InGa6As7 (space group R3m), on the lattice of InGa6P7; r2SCAN meta-GGA; mean distance to the nearest neighbour 2.372 Å; mean distance from the As site to its 4 nearest neighbours 2.391 Å
chalcopyrite AgAlS2 (space group I-42d); DFT-LDA; computed band gap 1.77 eV; vs experiment: band gap = 3.13 eV (chalcopyrite)
Ag2Al2STeSe2 (space group C2), -0.5% (001) biaxial strain; r2SCAN meta-GGA; computed smallest direct gap 1.854 eV
Sc3ZnIn3Si2 (space group P-62m); HSE06 hybrid DFT; energy of formation -0.40 eV/atom
LaY2NC2 (space group P-3m1); MACE-MPA-0 (machine-learned potential); shear modulus (Hill average) 42.46 GPa; Young's modulus (Hill average) 112.1 GPa; elastic constant C11 165.2 GPa; elastic constant C12 62.00 GPa; elastic constant C13 72.34 GPa; elastic constant C33 195.2 GPa
Ba2Cu3Se5 (space group Cmmm); DFT (PBEsol); energy of formation -0.80 eV/atom
CdHg2Zn2S5 (space group R3m); r2SCAN meta-GGA (remark: without LO-TO splitting); top optical phonon 332 cm-1
Zn3TeS2 (space group I212121), +3% (001) biaxial strain; DFT-LDA; computed band gap 0.51 eV
Cs2TeCl4IBr (space group I4mm); DFT-LDA (remark: doubtful: it includes the strain energy of another functional's geometry); energy of mixing from Cs2TeCl4Br2 and Cs2TeCl4I2 in the I4/mmm structure 4.413 meV/atom
MgCd5Te6 (space group C222), shear strain of +1.5% between the [010] and [001] directions; DFT (PBEsol); energy relative to the unstrained cell 0.454 meV/atom; shear stress 0.285 GPa
Rb2CdBr4 (space group I4/mmm), at the lattice parameters of Rb2CrBr4; r²SCAN+rVV10; computed band gap 2.93 eV
MgHgSe2 (space group I-42d), ε_[001] = +1%, uniaxial; DFT (PBEsol); energy relative to the unstrained cell 0.211 meV/atom; uniaxial stress, positive in tension 0.250 GPa